DFT results

Calculations on a Sb_Sn center in chalcopyrite CdSnAs2 (1 in 8) with BLYP yield a theoretical HOMO-LUMO energy gap ΔEHL of 0.000 eV.
With DFT-HSE06, we obtain for a Ta_Cu center (site 1 of 2) in triclinic Cu3Nb2O8 (P-1, no. 2) (1 in 6) (remark: not the ground state) a theoretical HOMO-LUMO energy gap ΔEHL of 0.669 eV, a cell spin magnetic moment of 2 μB and a largest local spin magnetic moment μ_spin of 0.732 μB.
With DFT-HSE06, we obtain for a Cs_Ba center (7-fold site) in orthorhombic Ba3VO6 (Cmc21, no. 36) (8.33% Cs) a theoretical HOMO-LUMO energy gap ΔEHL of 0.282 eV and a largest local spin magnetic moment μ_spin of 0.633 μB.
Calculations on a Zn_In center in cubic Hf6In2S (Fm-3m, no. 225) (1 in 8) with DFT-HSE06 yield a theoretical HOMO-LUMO energy gap ΔEHL of 0.000 eV.